Simulation summary

Compound	Space group	Theory	Volume per atom [Å3/atom]
Hf2 N5 Ti3	I4/mmm, no. 139	DFT (LDA)	10.1